[PBEsol ΔSCF on r2SCAN+rVV10 geometries] bare MgO(100), surface Mg atom (bonded to 5 O, and to N of the adsorbate; level with the adsorbate-free surface's top heavy atom) beside intact adsorbed trisilylamine, coverage 0.71 per nm² (remark: its lab check passed, but had no case like this; at best metastable, as a reacted form is lower): Mg 2p3/2 binding energy shift relative to the substrate peak = 0.59 eV